Crystal, Case, Method, Remark, Segregation energy relative to a substitutional site in bulk Ir (negative = favorable segregation) [eV]
Sn solute atom in the Σ7 (321)/[-111] symmetric tilt GB in face-centred cubic Ir, "solute on the Ir site 2.0 Å away from the interface plane, boundary area of 0.83 nm² per solute atom", r2SCAN, this method missed its lab check, -0.50